We ran r²SCAN on U2SbAsSe2 in P-4m2 (1 + 1 superlattice) and found that its net spin moment is 0.9 Bohr magnetons per atom.
We ran TASK on chalcopyrite ZnSiAs2 and found that its calculated band-gap energy is 2.0 eV. In the lab, it shows a band gap of 1.7 eV (chalcopyrite, 300 K, direct).